formula	space group	functional	electronic density of states near the Fermi level (within about 0.2 eV) [states/eV per atom]
monoclinic Pt3NiSi4	No. 6	rSCAN	0.258
orthorhombic Ag5CuSn2	No. 25	WC	0.271